Computed values

Task: estimate the vdW-DF result for CdIr4 (R-3m).
Answer: atomic volume 16 Å³ per atom

Q: What does Stillinger-Weber (force field) give for Hg2Cd2S3Se (P3m1)?
A: The atomic volume is 26 Å³ per atom.

Q: What does DFT-LDA give for AuO2 (P42/mnm)?
A: The formation energy per atom is -0.1 eV/atom.

Q: What does PBE+D3(BJ) give for InGa2As3 (I-4m2) (-1.2% biaxial strain in the (001) plane)?
A: The atomic volume is 25 Å³ per atom.